Simulation summary

LDA predicts that monoclinic AuLiO₂ (C2/m) has a calculated smallest valence-to-conduction band gap at the same k-point of 1.552 eV.